| Crystal | Space group | System | Functional | Remark | Result |
|---|---|---|---|---|---|
| CoNiSn4 | P4/mmm | - | DFT (LDA) | - | density of states N(E) averaged over approximately E_F ± 0.4 eV 0.430 states/eV per atom |
| B2 NiMn | Pm-3m | (110) surface, 4.1 Å film | MACE-MPA-0 (machine-learned potential) | - | surface energy σ 1.54 J/m^2 |
| MnFeNi(11-20) | P3m1 | 4.9 Å thick layer | DFT-PBEsol | doubtful | density of states N(E) averaged over approximately E_F ± 0.2 eV 1.729 states/eV per atom |
| Pb2STe(11-20) | R-3m | 4.4 Å thick layer | DFT (r2SCAN) | doubtful: it includes the strain energy of another functional's geometry | surface energy σ 0.21 J/m^2 |
| Si3CGe2 | P3m1 | neutral Si antisite on the C site, calculated in a cell of 24 atoms | DFT-PBEsol | - | density of states N(E) averaged over approximately E_F ± 0.4 eV 0.127 states/eV per atom |
| WSeTe | P-3m1 | neutral missing Te atom, 24-atom cell, μ_i = μ_i(pure element) | DFT (LDA) | doubtful: it includes the strain energy of another functional's geometry | formation energy E_f 2.75 eV |
| Mg14SiBi | Amm2 | - | DFT-PBE | - | density of states N(E) averaged over approximately E_F ± 0.4 eV 0.454 states/eV per atom |
| MnFeNi2 | I-4m2 | - | PET-OMat-S (machine-learned potential) | not the ground state | elastic modulus C44 134.6 GPa |